Calculated properties

crystal & space group & functional & BSE-calculated cross-section σ at the first peak of the sulfur K-edge NEXAFS spectrum [Mb] \\
\hline
Ag2HgGeTe2S2 & C2, no. 5 & the Bethe-Salpeter equation for an X-ray absorption spectrum (on r²SCAN's bands) & 0.18 \\
Tl2P2S6 & Immm, no. 71 & the Bethe-Salpeter equation for an X-ray absorption spectrum (on r²SCAN's bands) & 0.28 \\